Calculations on Li7 Nb1 O30 Ti12 [R3] with r2SCANh yield a computed min. direct gap of 4.11 eV, a computed SOC-corrected band gap of 4.08 eV, a volumetric mass density of 3.85 g/cm^3 and an energy above the lowest-energy combination of other phases of 28 meV per atom.
Calculations on Ba1 P4 Te2 [Pnma] with HSE06 yield a computed min. direct gap of 1.84 eV.
With PBE0, we obtain for Dy4 O8 Ra1 Sr1 [Pmc21] (remark: 4f levels left out) a computed min. direct gap of 5.77 eV and a computed SOC-corrected band gap of 5.72 eV.
With r2SCANh, we obtain for Sr2DyTaO6 [P21/c] (remark: 4f levels left out) a computed min. direct gap of 5.35 eV.